{"formula": "amorphous SiO2 with 4.1 OH per nm²", "case": "reaction O-H* + O-Fe(C5H5)* → (O)2Fe* + CpH (later ligand exchange; following O-H* + FeCp2 → O-Fe(C5H5)* + CpH; the grafted Fe is bonded to one O and one OH of the surface), 1.45 nm² cell", "xc": "r2SCAN+rVV10", "remark": "a structure isn't fully relaxed; one patch of a glass that a learned potential made", "Bader charge of the reacting O atom at the transition state [e]": -1.42, "Bader charge of the reacting H atom at the transition state [e]": 0.26, "Bader charge of the reacting Fe atom at the transition state [e]": 1.16}